Computed values

optB88-vdW//r2SCAN+rVV10 run on amorphous Al2O3 surface with an OH density of 7.2 nm⁻², reaction O-[C4H12NSi]* + Mo(NMe2)4 → O-Mo(NMe2)3* + [C4H12NSi]NMe2 (Mo(NMe2)4 = tetrakis(dimethylamido)molybdenum) at a full inhibitor layer of bis(dimethylamino)dimethylsilane (bound by SiMe2(NMe2)2 + H* → SiC4H12N* + C2H7N; 1.8 per nm²), 1.11 nm² of surface per supercell (remark: not checked against measurements; an unconfirmed saddle; its electronic state is in doubt; one patch of a glass that a learned potential made; the slab has a lower form) finished: ETS relative to the separated reactants = 1.68 eV, activation barrier relative to the adsorbed state = 2.52 eV
transition-state theory on HSE06-D3(BJ)//r2SCAN+rVV10 run on AlN(0001), with NH2 on three in four of the top Al atoms and NH3 on the rest, reaction Mo(CO)6 → Mo(CO)5* + CO, 1.00 nm² cell, gas at 10 Pa (remark: r2SCAN+rVV10 missed its lab check on sticking probabilities; the polar slab has an unscreened field) finished: Arrhenius activation energy for reaction from the adsorbed state (250 °C) = 1.36 eV, log10 of the forward rate constant from the adsorbed state (s⁻¹) at 250 °C = 0.1, common logarithm of the rate coefficient for the reverse process (per second) at 250 °C = 3.3, log10 of the reactive sticking probability at 250 °C = -13.0
PBE0-D3(BJ)//ωB97X-D3(BJ) run on gas-phase dissociative electron attachment e⁻ + Zr(vinyl)4 → Zr(vinyl)3 + C2H3⁻ (remark: not checked against measurements) finished: 0 K thermochemical limit for the reaction = 2.57 eV
HSE06 ΔSCF on r2SCAN+rVV10 geometries run on OH-terminated amorphous SiO2 (4.1 OH nm⁻²), O atom (in a molecule with no bond to the surface; bonded to H and C; donating an H bond to O) of intact adsorbed CF3COOH, θ = 0.69 nm⁻² (remark: not checked against measurements; one small patch, and a learned potential made the glass; the surface is metastable, as it has a lower form) finished: change in oxygen 1s binding energy from that of oxygen bonded to hydrogen and carbon in CF3COOH vapor = -1.25 eV
ωB97M-V//ωB97X-D3(BJ) run on gas-phase dissociation SiCl2(SMe2)⁺ → SiCl2 + Me2S⁺ (remark: not checked against measurements) finished: D(0 K) = 1.59 eV
PBE0-D3(BJ)/SMD//B3LYP-D4 run on HF2⁻-induced splitting of GeHF2-SiH3 (SiGe model cluster) at its Ge–Si bond under aqueous conditions, associative pathway, 3 additional explicit waters, etchant concentration 1 mol/L (remark: this method missed its lab check) finished: free energy of the pre-reaction complex with respect to the isolated reactants at 25 °C = 27.6 kJ mol⁻¹, free-energy difference at 25 °C (first intermediate, an adduct, minus separated reactants) = 13.4 kJ mol⁻¹, Gibbs energy at 25 °C of the 2nd TS (Ge–F bond formation, 2 hydrogen transfers) minus that of the separated reactants = 81.2 kJ mol⁻¹, relative free energy at 25 °C of the adduct formed as the second intermediate, with the sum of the isolated reactants set to zero = 61.9 kJ mol⁻¹, Gibbs free energy change from the isolated reactants to the third transition state (coupled Ge-Si cleavage and H transfer) at 25 °C = 150.4 kJ mol⁻¹, ΔG of the product complex vs. separated reactants (25 °C) = -4.5 kJ mol⁻¹
LAK on r2SCAN geometries run on amorphous Ga-Zn oxide (Ga:Zn = 2:1), Ga atom (bonded to 4 O; 3.42 Å from the defect) at interstitial H (charge +1; as a hydroxyl; nearest metals Ga at 2.2 Å, Ga at 2.3 Å, Ga at 2.6 Å, Ga at 2.8 Å and Ga at 3.4 Å) (remark: such values missed their lab check; a learned potential made the glass) finished: quadrupole interaction constant C_Q of the ⁷¹Ga nucleus = 15.4 MHz
ωB97X-D3(BJ) run on reactant complex (RC) for gas-phase formation of MoO(OSi(NH2)3)(NH2)Br2 from MoO2Br2 and Si(NH2)4, singlet; second reactant: a molecular model of an amino group; surface modeled: silicon nitride finished: S − S(separated reactants) at 298 K and 1 bar = -186.9 J/(mol K), length of the extra molybdenum-nitrogen bond connecting the two reaction partners = 2.39 Å, bond order (Mayer) of the additional Mo···N bonding interaction between the reactants = 0.34, Hirshfeld charge of the first reactant fragment = -0.29 e
r2SCAN+rVV10 run on Cl-terminated Si(111), reaction GeCl2(g) + Cl* → GeCl3* (insertion in a surface bond) at a surface Si atom, simulation box cross-sectional area: 1.15 nm2 (remark: so low a frequency is only rough) finished: lower bound on the imaginary frequency of the transition state = 127 cm^-1
rev-vdW-DF2 run on F atom transfer from adsorbed TiF4 to the Al-terminated Al3Ti(110) surface, leaving TiF3* (remark: this method missed its lab check) finished: energy barrier for the surface reaction from the adsorbed initial state = 1.02 eV, energy of the activated complex relative to the reactant in the gas phase = -1.32 eV
optB88-vdW//rev-vdW-DF2 run on atomic H adsorbed on Mo(110) precovered with 5.3 C per nm², 1.12 nm² cell (remark: the same calculation in rev-vdW-DF2 missed its lab check on clean surfaces; the surface itself rearranges; the layer rearranges into a lower form than its reference) finished: reaction energy of formation from gaseous H2 = -0.82 eV, coverage-induced change in adsorption energy from the clean surface (positive if weaker) = -0.15 eV
LAK + Landauer transport run on bcc-W(110)/Ti3SiN4/bcc-W(110) with a roughly 10 Å melt-quenched Ti3SiN4 layer, minimum-energy sample out of 3 small ones, bottom layer first, close-packed directions ∥ (remark: the same calculation in r2SCAN missed its lab check on sharp joins of pure metals; a learned potential made the glass) finished: RA product = 9.05 fΩ m², average electron reflection coefficient = 86.4 %, area-normalized Landauer conductance = 0.09540 ×10¹⁵ S/m²